Computed values

optB88-vdW run on RbKHgTe (No. 216) finished: energy of formation = -0.95 eV per atom
HISS run on WMoS3Se, sheet, +2% uniaxial strain in its plane, at right angles to a shortest lattice vector, other dimensions held finished: theoretical smallest direct gap = 2.088 eV, energy relative to the unstrained cell = 5.510 meV/atom, uniaxial stress, positive in tension = 2.969 N/m